Simulation summary

GeP2 (germanium diphosphide) in Pbam, orthorhombic, start: r²SCAN
functional: G₀W₀@r2SCAN
minimum direct band gap Eg (G0W0 on r2SCAN): 2.03 eV
r2SCAN-based G0W0 direct–fundamental gap difference: 0.00 eV

In4Ba6NHOF24 in P1, triclinic, start: r²SCAN
functional: G₀W₀@r2SCAN
minimum direct band gap Eg (G0W0 on r2SCAN): 5.51 eV
r2SCAN-based G0W0 direct–fundamental gap difference: 0.11 eV